HSE06 predicts that a configurationally random alloy of Al$_{1.5}$Sc$_{0.5}$O$_3$ in R$\bar{3}$c, no. 167 has a computed band gap including spin-orbit coupling of 6.57 eV.
HSE06 gives Al on the Li site in LiAl(NH$_2$)$_4$ (lithium aluminum amide) in P2$_1$/c, no. 14 (remark: further charges may be stable) a (2+/+) level relative to the valence band maximum of 3.34 eV, a (2+/+) level's depth below the conduction band minimum of 1.66 eV, a (+/0) level relative to the valence band maximum of 3.82 eV and a (+/0) level's depth below the conduction band minimum of 1.19 eV.
r2SCAN gives a N vacancy in sinoite (disilicon dinitride oxide) (remark: v_N can rearrange into a lower defect) a (−/2−) level relative to the valence band maximum of 5.38 eV.
r2SCAN with HSE06 band edges gives a F-for-O substitution in Nb$_2$O$_{14}$S$_3$ in Pna2$_1$, no. 33 (Wyckoff position 4a at (0.12, 0.65, 0.23), chemical potentials most favourable to the defect) (remark: further charges may be stable) a midgap formation energy of -0.30 eV.
HSE06 gives the Nb-N pair (Nb$_{\mathrm{Hf}}$–N$_{\mathrm{O}}$) in m-hafnium(IV) oxide a (3+/0) level relative to the valence band maximum of 1.34 eV, a (3+/0) level's depth below the conduction band minimum of 4.34 eV, a (0/−) level relative to the valence band maximum of 4.32 eV, a (0/−) level's depth below the conduction band minimum of 1.37 eV, a (−/2−) level relative to the valence band maximum of 4.89 eV and a (−/2−) level's depth below the conduction band minimum of 0.80 eV.
r2SCAN gives D019 GaTi$_3$(10$\bar{1}$1) surface (TiGa termination above 2 Ti) a vertical relaxation of surface titanium (negative towards the centre of the slab) of -0.11 Å and a vertical relaxation of surface gallium (negative towards the centre of the slab) of -0.11 Å.
r2SCAN with HSE06 band edges gives a Tm vacancy in O$_{12}$Tm$_6$U in R$\bar{3}$, no. 148 a PL FWHM (300 K, electron capture, initial charge -2) of 0.60 eV.
r2SCAN with HSE06 band edges gives F on O's site in LaBiCu2O2S2 in P4mm (remark: further charges may be stable) a (+/0) level relative to the valence band maximum of 1.42 eV and a (+/0) level's depth below the conduction band minimum of 0.00 eV.
r2SCAN predicts that As$_3$Cr$_4$(001) surface in Cm, no. 8 (CrAs termination above As) has an E$_{vac}$ − E$_F$ of 4.83 eV.
r2SCAN with HSE06 band edges predicts that C on O's site in NaPO3NH3 in P63 has an unpaired-electron count n$_{unp}$ at a net charge of +4 of 0.00, an unpaired-electron count n$_{unp}$ at a net charge of +2 of 0.00, an unpaired-electron count n$_{unp}$ at a net charge of +1 of 1, an unpaired-electron count n$_{unp}$ at a net charge of 0 of 0.00, an unpaired-electron count n$_{unp}$ at a net charge of -1 of 1 and an unpaired-electron count n$_{unp}$ at a net charge of -2 of 0.00.
r2SCAN gives the (101) surface of CuBe2GaS4 in I-42m (ending in half a plane of Cu over S) a vertical relaxation of surface copper (negative towards the centre of the slab) of -0.63 Å.
HSE06 gives the Se-N pair (Se$_{\mathrm{S}}$–N$_{\mathrm{S}}$) in molybdenite (moly disulfide) in P6$_3$/mmc, no. 194 (remark: N_S–Se_S(-1) has its parts in two layers; shallow levels aren't counted) a most negative stable charge state of -1 e.
r2SCAN gives MoNb$_4$Sb$_4$(110) surface in I4/m, no. 87 (Sb termination above Nb) a vertical relaxation of surface antimony (negative towards the centre of the slab) of 0.03 Å.
r2SCAN+U predicts that alpha-nickel(II) molybdate(11$\bar{1}$) surface (2 O termination above O) has a magnetic moment within the atomic spheres of the uppermost Ni atoms of 1.61 Bohr magnetons.
HSE06 predicts that a W-for-Zr substitution in t-zirconium(IV) oxide has a (2+/+) level relative to the valence band maximum of 3.30 eV, a (2+/+) level's depth below the conduction band minimum of 2.42 eV, a (+/0) level relative to the valence band maximum of 3.73 eV, a (+/0) level's depth below the conduction band minimum of 1.99 eV, a (0/3−) level relative to the valence band maximum of 5.17 eV and a (0/3−) level's depth below the conduction band minimum of 0.55 eV.
DD-RSH-CAM gives Te on I's site in α-BeI2 in Ibam a (+/0) level relative to the valence band maximum of 1.44 eV, a (+/0) level's depth below the conduction band minimum of 4.44 eV, a (0/−) level relative to the valence band maximum of 2.87 eV and a (0/−) level's depth below the conduction band minimum of 3.02 eV.
r2SCAN gives a neutral Nb vacancy in Nb$_2$O$_{13}$Se$_4$ in Pc, no. 7 (2a site (0.35, 0.49, 0.89), Nb-rich conditions) an E$_{form}$ of 13.57 eV.
PBE0 predicts that C on Al's site next to interstitial H in alpha-Al2O3 in R-3c has a metastable (0/−) level relative to the valence band maximum of 6.07 eV.
r2SCAN with HSE06 band edges gives a N-for-S substitution in OS$_2$Y$_2$ in P2$_1$/c, no. 14 (at (0.42, 0.22, 0.47) on a 4e lattice site) an unpaired-electron count n$_{unp}$ at a net charge of +3 of 0.00, an unpaired-electron count n$_{unp}$ at a net charge of +2 of 1, an unpaired-electron count n$_{unp}$ at a net charge of +1 of 0.00 and an unpaired-electron count n$_{unp}$ at a net charge of -1 of 0.00.
r2SCAN with HSE06 band edges gives a N-for-O substitution in Ag$_2$PO$_3$F (silver fluorophosphate) in C2/c, no. 15 (Wyckoff position 8f (0.18, 0.34, 0.32)) (remark: further charges may be stable) a (0/−) level relative to the valence band maximum of 1.54 eV and a (0/−) level's depth below the conduction band minimum of 1.13 eV.
r2SCAN with HSE06 band edges predicts that Re on Mo's site in Mg2Mo3O8 in P63mc (remark: further charges may be stable) has an emission bandwidth at 300 K for hole capture by a center of charge 0 of 0.40 eV.
r2SCAN with HSE06 band edges predicts that O on N's site in AlN in F-43m (in the growth that favours it most) has a formation energy E$_f$ of the defect with charge +1 for a Fermi level at the top of the valence band of -2.99 eV and a formation energy E$_f$ of the defect with charge 0 for a Fermi level at the top of the valence band of 1.48 eV.
r2SCAN gives InIr$_2$Mg$_2$RhY$_3$(010) surface in Amm2, no. 38 (a half layer of Mg termination above Ir and, on the other side, a half layer of Mg termination above YRhIn) an average surface energy of 1.28 J/m² and a directionally averaged mean tensile surface stress f of 1.3 N/m.
HSE06 predicts that interstitial Pd (Pd$_{\mathrm{i}}$) diffusion in InP (indium monophosphide) in F$\bar{4}$3m, no. 216 (zinc-blende, q=0) has a migration barrier for 3D percolation of 0.58 eV.
r2SCAN+rVV10 gives the (010) surface of Al2Te2Se in Imm2 (ending in AlTe over Se, from the bulk band edges) an ionization potential of 6.03 eV.
r2SCAN+rVV10 gives the (130) surface of CsFe2Se3 in Cmcm (ending in Se over Se) a magnetic moment within the atomic spheres of the uppermost Fe atoms of 3.20 Bohr magnetons.
r2SCAN predicts that a dilute V solute on W's site in hP12-WB2 in P63/mmc (remark: with a chemical potential of -0.51 eV for the replaced atom) has an E$_{sol}$ relative to the pure solute element of -1.84 eV.
r2SCAN predicts that a dilute Si solute in ZrCu2Zn in Fm-3m (remark: it replaces Zn) has a solution enthalpy at the solid solubility limit of 0.77 eV and a volume difference relative to the pure host of -2.2 Å³ per solute atom.
r2SCAN predicts that NY$_3$Zn(210) surface in Pm$\bar{3}$m, no. 221 (Y (out of Y$_2$N) termination above YZn) has an E$_{vac}$ − E$_F$ of 2.72 eV.
HSE06 predicts that the Al-Al pair (Al$_{\mathrm{Si}}$–Al$_{\mathrm{Si}}$) in β-trisilicon tetranitride in P6$_3$/m, no. 176 has a (0/−) level relative to the valence band maximum of 0.53 eV, a (0/−) level's depth below the conduction band minimum of 5.25 eV, a (−/2−) level relative to the valence band maximum of 1.60 eV and a (−/2−) level's depth below the conduction band minimum of 4.18 eV.
r2SCAN predicts that a configurationally random alloy of Ta$_{1.25}$V$_{3.75}$Ge$_3$ in I4/mcm, no. 140 has a mean abs. μ$_{spin}$ in Ta spheres of 0.09 Bohr magnetons and a mean abs. μ$_{spin}$ in V spheres of 0.83 Bohr magnetons.
r2SCAN predicts that electron self-trapping in Li$_5$O$_5$Ta in C2/m, no. 12 has a trapping energy of 0.42 eV, a level depth from the CBM (E$_{CBM}$ − E) of 1.05 eV and an energy cost of the lattice distortion of 0.63 eV.